First-principles data

CdSb4S4 in P-3m1 by r²SCAN+D4 => volumetric mass density 5.18 g cm⁻³, formation energy with respect to competing phases 71 meV per atom, DOS at the Fermi level 0.03 per eV per atom
Ta7Si in Im-3m by r2SCAN => volumetric mass density 15.52 g cm⁻³, formation energy with respect to competing phases 131 meV per atom, crystal binding energy relative to isolated atoms 7.66 eV per atom, DOS at the Fermi level 0.66 per eV per atom
ScZr3N5 in Cm by r2SCAN => volumetric mass density 5.37 g cm⁻³, crystal binding energy relative to isolated atoms 6.84 eV per atom
hexagonal PuCuHg intermetallic in P6$_{3}$/mmc by r2SCAN => volumetric mass density 13.91 g cm⁻³, formation energy with respect to competing phases 27 meV per atom, crystal binding energy relative to isolated atoms 2.76 eV per atom, DOS at the Fermi level 0.91 per eV per atom
triclinic Ga$_{2}$GeO$_{5}$ in P$\bar{1}$, NM calculation by r2SCAN => volumetric mass density 5.69 g cm⁻³, crystal binding energy relative to isolated atoms 4.84 eV per atom; vs experiment: Ga2GeO5 (Pnnm): density = 4.98 g/cm³
monoclinic SrInO$_{4}$N in P2$_{1}$/c by r2SCAN => volumetric mass density 4.81 g cm⁻³, formation energy with respect to competing phases 80 meV per atom, crystal binding energy relative to isolated atoms 4.57 eV per atom
orthorhombic strontium silver gold germanide SrAgAuGe in Pmm2 by r2SCAN => volumetric mass density 8.31 g cm⁻³, crystal binding energy relative to isolated atoms 3.53 eV per atom, DOS at the Fermi level 0.357 per eV per atom
tetragonal aluminium orthophosphate (AlPO$_{4}$) in I4$_{1}$/amd by r2SCAN => volumetric mass density 3.82 g cm⁻³, formation energy with respect to competing phases 235 meV per atom, crystal binding energy relative to isolated atoms 5.68 eV per atom; vs experiment: AlPO4 (berlinite, P3121): density = 2.56 g/cm³
monoclinic indium oxide In$_{3}$O$_{4}$ in P2$_{1}$/c by r2SCAN => volumetric mass density 7.16 g cm⁻³, formation energy with respect to competing phases 53 meV per atom, crystal binding energy relative to isolated atoms 4.36 eV per atom, DOS at the Fermi level 0.04 per eV per atom
Cu4AlP2 in P3m1 by r²SCAN+rVV10 => volumetric mass density 5.70 g cm⁻³, formation energy with respect to competing phases 275 meV per atom, crystal binding energy relative to isolated atoms 3.89 eV per atom, DOS at the Fermi level 0.23 per eV per atom
In3C2 in P-1 by r2SCAN => volumetric mass density 5.99 g cm⁻³, crystal binding energy relative to isolated atoms 4.47 eV per atom, DOS at the Fermi level 0.26 per eV per atom
monoclinic indium molybdenum oxide InMoO$_{3}$ in P2$_{1}$/m by r2SCAN => volumetric mass density 5.38 g cm⁻³, formation energy with respect to competing phases 76 meV per atom, crystal binding energy relative to isolated atoms 5.12 eV per atom